[PBEsol on r²SCAN geometries] Ga_i in CDO (SiCOH), CH3/Si = 2/3, charge 0, mean over cells' lowest sites (remark: not checked against measurements; the glass is a bond-switching model): heat of solution relative to bulk Ga = 2.74 eV, insertion energy relative to an isolated Ga atom = -0.32 eV
[HISS] aluminum nitride (AlN), Al vacancy neighboring Be on the Al site, net spin 1 μB at charge -1 and 0 μB at charge -2 (remark: the spin is unsure; may be a broken-symmetry spin state; the pair isn't bound at some charges): configuration-coordinate difference ΔQ between the q = -1 and q = -2 equilibrium geometries = 1.11 amu^½ Å, largest single-atom relaxation between charge states -1 and -2 = 0.10 Å
[r²SCAN+rVV10] amorphous Si4O5N2, one NH3 molecule, at one cell's lowest site, centred 2.41 Å from the nearest atom of the undisturbed glass, closest contact H to O 1.53 Å, at rest (remark: a learned potential made the glass; bonds of the glass change): 7th highest harmonic vibrational wavenumber of the guest in the rigid glass = 920 cm-1, 8th highest harmonic vibrational wavenumber of the guest in the rigid glass = 880 cm-1, 9th highest harmonic vibrational wavenumber of the guest in the rigid glass = 590 cm-1, 10th highest harmonic vibrational wavenumber of the guest in the rigid glass = 390 cm-1, 11th highest harmonic vibrational wavenumber of the guest in the rigid glass = 300 cm-1, 12th highest harmonic vibrational wavenumber of the guest in the rigid glass = 230 cm-1
[r²SCAN+rVV10] lone cobalt atom on a free-standing one-layer 1T-PtSe2 membrane with two Se vacancies, one in each face and as near each other as possible (remark: this method missed its lab check): adsorption energy at the most stable site, relative to the isolated atom (positive = bound) = 4.57 eV, penetration transition-state energy vs. free atom = -3.71 eV, adsorption energy at the most stable site relative to bulk Co, negative if more stable than the bulk = 0.32 eV, ETS for penetration vs. bulk Co = 1.18 eV, energy at the most stable site relative to an adatom on the pristine sheet = -2.26 eV, energy at the through-sheet saddle point with respect to an adatom on the defect-free sheet = -1.40 eV
[rev-vdW-DF2] AlH2Br adsorbate on W(110) (remark: some starts fell apart, so it may be short-lived): ΔE_ZPE,ads = 0.05 eV, q_Bader(ads) = -0.23 e, change in work function due to adsorption of one adsorbate per 1.14 nm² = 0.35 eV, ω_max of the adsorbate (harmonic) = 1563 cm-1
[ωB97M-V/SMD//B3LYP-D4] oxidation by aqueous H2O2 of the Si–H bond in SiGe modeled as a Si(GeH3)2(OH)–H cluster, 3 further explicit waters, etchant at 1 mol/L, an alternative to the lowest path found, multistep oxidation (remark: this method missed its lab check; probably too high, as this functional overestimates saddles with a long O-O bond): Gibbs free energy of activation ΔG‡ at 25 °C for the greatest climb from the reactants or any previously reached minimum = 133.0 kJ/mol
[binary-encounter-Bethe (BEB) theory on Hartree-Fock orbitals with an ωB97M-V threshold] gaseous PtCl2(CO)2, name: dicarbonyldichloroplatinum (remark: not checked against measurements; Hartree-Fock's electronic state may differ from DFT's): electron-impact total ionization cross section (TICS) at 12 eV = 0.383 Å², electron-impact total ionization cross section (TICS) at 15 eV = 1.96 Å², electron-impact total ionization cross section (TICS) at 20 eV = 5.02 Å², electron-impact total ionization cross section (TICS) at 30 eV = 9.97 Å², electron-impact total ionization cross section (TICS) at 50 eV = 14.5 Å², electron-impact total ionization cross section (TICS) at 70 eV = 15.7 Å²
[r²SCAN] an extra Li atom in phosphosilicate glass with one P to eight Si, Fermi level at mid-gap (remark: not checked against measurements; the glass is a bond-switching model): minimum-energy charge state q = 1 e
[r²SCAN+rVV10] clean strained Si(001)-(2×1), ε∥ = +3.0%, reaction 2 Sb (top layer) → Sb2(g) + a dimer vacancy (desorption of a group V dimer) at the two atoms of one dimer (bare Sb and bare Sb), 2.51 nm² cell (remark: not checked against measurements): reaction energy ΔEr to the isolated products = 5.93 eV
[PBEsol (partly with r²SCAN force constants) + T-matrix] 3C-silicon carbide, Ru on the Si site, neutral (remark: not checked against measurements; from a small supercell, whose images affect the defect strongly): phonon-scattering resonance frequency f_res = 4.1 THz
[CCSD(T)//ωB97X-D3(BJ)] the gas-phase abstraction MoCl4 + CH3 → MoCl3 + CH3Cl (remark: the same calculation in ωB97M-V missed its lab check on activation energies; its basis overbinds saddles with such heavy atoms, so the barrier is probably too low): enthalpy change from separated reactants to the quartet-path TS at 298 K = 40.4 kJ/mol
[ωB97M-V/SMD//B3LYP-D4 with no outer waters] aqueous conversion of [Nb(O2)3(H2O)]⁻ (roughly capped octahedral, singlet, ligand bound by 6 O) to [Nb(HO2)(O2)2(OH)]⁻ (pentagonal pyramidal, singlet, ligand bound by 5 O, protonated at O), balanced by liquid water; ligand, in any protonation state: peroxide (remark: not checked against measurements): ΔG° at 25 °C = 18.1 kJ/mol
[LAK on r²SCAN geometries] Mo-doped SnO2 (P42/mnm, 4.17% of Sn sites substituted, 1.1×10²¹ cm⁻³), periodic array of neutral dopants, at the undoped r2SCAN lattice, no spin-orbit coupling (remark: the same calculation in HSE06 missed its lab check; other states lie between the host-like edges): calculated shift in bandgap energy from the undoped to the doped crystal (host-like band edges) = 0.138 eV
[PBE0-D3(BJ)//ωB97X-D3(BJ)] gas-phase dissociative electron attachment e⁻ + C4F10 → n-C3F7⁻ + CF3, parent molecule: decafluorobutane (remark: not checked against measurements): thermochemical threshold Eth(0 K) = 1.86 eV
[r²SCAN-D4//ωB97X-D3(BJ)] gas-phase dissociation VO(OMe) → V(OMe) + O (remark: not checked against measurements): bond dissociation energy at 0 K = 6.43 eV
[r²SCAN] amorphous InGaZnO_x (In/Ga/Zn molar ratio 3/1/2), In atom (neighbours O at 2.04, 2.05, 2.13, 2.26 and 2.26 Å; nearest metal Zn at 2.77 Å), defect-free, quenched sample 4 (remark: not checked against measurements; a learned potential made the glass): initial-state ΔBE(In 1s) vs. the In mean in the defect-free film = -0.27 eV
[HSE06-D3(BJ)//r²SCAN+rVV10] α-quartz SiO2(0001) with 9.7 geminal silanols per nm², etch step (*O)2Si(OH)2 + HCl(g) → (*O)2SiCl(OH) + H2O(g) (HCl replacing OH), 1.44 nm² cell (remark: not checked against measurements): ΔE_ads before reaction (negative if bound) = -0.33 eV, ΔE_rxn (separated reactants → separated products) = 0.41 eV, ΔE from separated reactants to adsorbed products, prior to desorption = -0.12 eV, product desorption energy = 0.53 eV
[PBEsol + non-self-consistent spin-orbit coupling on rescaled r²SCAN geometries] palladium silicide (Pd2Si) in P-62m, No. 189, suspended 0.96 nm diameter [0001]-oriented nanowire, 18 atoms per repeat, as Pd12Si6: density of states at the Fermi level = 0.369 states/(eV atom)
[RPBE] individual Sb atom on the (110) surface of Mo, unreacted with the surface (remark: the same calculation in r2SCAN+rVV10 missed its lab check): E_bind vs. free atom (> 0 if bound) = 4.12 eV
[DD-RSH-CAM] beta-gallium oxide, Au on the Ga site, on the 4i site with 6 O neighbours at a mean 2.00 Å (remark: spin-orbit coupling matters here, and is left out; less sure for a partly filled d or f shell; the host's gap may be too wide): (2+/1+) defect level above the top of the valence band = 2.15 eV, (2+/1+) defect level below the bottom of the conduction band = 3.59 eV, (1+/0) defect level above the top of the valence band = 2.86 eV, (1+/0) defect level below the bottom of the conduction band = 2.88 eV, (0/1-) defect level above the top of the valence band = 4.03 eV, (0/1-) defect level below the bottom of the conduction band = 1.72 eV
[r²SCAN-D4/SMD//B3LYP-D4] Si–H bond cleavage in the silicon cluster model Si(SiH3)3-H by HF2⁻ in aqueous solution, 3 further explicit waters, etchant at 1 mol/L, associative path (remark: this method missed its lab check): Gibbs free energy of the reactant complex relative to the separated reactants at 25 °C = 27.1 kJ/mol, ΔG_TS1 vs. isolated reactants (Si–F bond making plus 2 H transfers, T = 25 °C) = 67.0 kJ/mol, Gibbs free energy of the intermediate (adduct) relative to the separated reactants at 25 °C = 60.6 kJ/mol, ΔG_TS2 (Si-H breaking + H transfer, T = 25 °C, relative to the free reactants) = 75.8 kJ/mol, ΔG of the product complex vs. separated reactants (25 °C) = -24.0 kJ/mol
[rev-vdW-DF2] MoF6 adsorbed on the Ru(0001)(2×2)-O surface with O in hcp hollows at 1/4 ML, coverage 0.99 per nm², intact (remark: not checked against measurements; partly dissociated, with a bond stretched by over 18%): adsorption energy (negative if bound) = -0.70 eV
[r²SCAN+rVV10] adsorption system of SiI4 on hydroxylated HfO2(-111) (monoclinic phase), 2.3 terminal and 2.3 bridging OH nm^-2, coverage 0.76 per nm², intact (remark: not checked against measurements; partly dissociated, with a bond stretched by over 18%; at best metastable, as a reacted form is lower in r2SCAN+rVV10): adsorption energy (negative if bound) = -1.36 eV
[HSE06-D3(BJ)//r²SCAN+rVV10] Cu2O (111) surface, no adsorbates, reaction Cu* + WF6(g) → [1 W in Cu's place, with 5 F adsorbed]* + CuF(g) at a top Cu atom (originally bonded to 1 O), 1.24 nm² cell (remark: not checked against measurements; another spin state is close in energy; its electronic state is in doubt; the new atom lies far from the old one's site): calculated reaction energy of the conversion reaction = 1.99 eV
[optB88-vdW//r²SCAN+rVV10] amorphous Si3N4 with 4.3 NH2 and 4.3 NH per nm², reaction [C11H19O2]* + HfCp(NMe2)3 → NMe2* + [C11H19O2]Hf(C5H5)(NMe2)2 (HfCp(NMe2)3 = (cyclopentadienyl)tris(dimethylamido)hafnium) at a full inhibitor layer of 2,2,6,6-tetramethyl-3,5-heptanedione (enol) (bound by Hthd + NH2* → C11H19O2* + NH3; 1.7 per nm²), less one molecule per cell,, 1.16 nm² cell (remark: not checked against measurements; from a constrained structure, not a true saddle; its edge-sharing tetrahedra may be unusually reactive; one patch of a glass that a learned potential made; the reference layer relaxed to a lower form; the slab has a lower form): TS energy relative to separated reactants = 4.07 eV, transition-state energy relative to the adsorbed state = 5.29 eV
[r²SCAN] zinc-blende GaN doped with 6.25% Be on the cation sublattice and compensated by 2.08% vacancies on the N sublattice, stress-free, one quasi-random Ga45Be3N47 cell (remark: not checked against measurements): E − Ewz = -3.6 meV per formula unit
[PBE0-D3(BJ)//ωB97X-D3(BJ)] gas-phase dissociative ionization e⁻ + SiCl2(OiPr) → SiCl2 + OiPr⁺ (rearranged) + 2 e⁻ (remark: not checked against measurements): thermochemical threshold Eth(0 K) = 8.76 eV
[r²SCAN] titanium at the coincidence interface joining Cu(111) to bcc Ta(110), one solute atom per 0.78 nm², matched at 14:10 surface cells, rotated by 10.2°, Ta strained by 3.1% and -2.7% (remark: not checked against measurements; an idealized interface, with no sites tried inside the Ta): E_seg at the most favorable segregation site, relative to a substitutional site in bulk Cu (negative if bound) = -0.33 eV
[LAK ΔSCF on r²SCAN geometries] a-InGaZnO4 at a low density of 5.53 g/cm³, O atom (neighbours Zn at 1.96 Å (which has 4 O), In at 2.08 Å (4 O), In at 2.13 Å (5 O), In at 2.46 Å (5 O); 2.51 Å from the defect) at an O vacancy (charge +2; the missing O was bonded to 1 In, 1 Ga and 1 Zn; nearest metals Ga at 2.0 Å, Zn at 2.1 Å, In at 2.3 Å, Ga at 2.6 Å and Ga at 3.3 Å) (remark: not checked against measurements; a learned potential made the glass; includes a lasting rearrangement of the glass; without the cell's charged background, about 0.2 eV higher per unit of positive charge): core-electron binding energy shift ΔCEBE of O 1s from the O mean in the defect-free film = 0.57 eV
[HSE06 on r²SCAN geometries] amorphous indium-zinc oxide (1:5 In:Zn), O atom (bonded to 4 Zn; 3.34 Å from the defect) at interstitial H (charge -1; as H on metal; nearest metals Zn at 1.6 Å, Zn at 1.7 Å, Zn at 2.7 Å, Zn at 2.8 Å and In at 2.8 Å) (remark: such values missed their lab check; a learned potential made the glass; usually not the lowest form at this charge): C_Q (e²qQ/h) of ¹⁷O = 3.23 MHz
[ωB97M-V/SMD//B3LYP-D4 with no outer waters] aqueous conversion of [In(C5H10NO2S)(H2O)4]²⁺ (pentagonal bipyramidal, singlet, ligand bound by 1 amine N, 1 carboxyl O and 1 thioether S) to [In(C5H10NO2S)(H2O)3]²⁺ (octahedral, singlet, ligand bound by 1 amine N, 1 carboxyl O and 1 thioether S), balanced by liquid water; ligand, in any protonation state: L-methioninate (remark: not checked against measurements): ΔG° at 25 °C = -7.9 kJ/mol
[LAK] Sn2CuBa in Cmcm, No. 63, r2SCAN structure, axes c < a < b: ρ₀λ product along a (constant mean free path approximation) = 16.2 ×10⁻¹⁶ Ω m², (ρ₀λ)_b, constant mean free path = 43.6 ×10⁻¹⁶ Ω m², (ρ₀λ)_c, constant mean free path = 15.5 ×10⁻¹⁶ Ω m², product of bulk resistivity and electron mean free path ρ0λ (constant λ, conductivity averaged over directions) = 20.1 ×10⁻¹⁶ Ω m²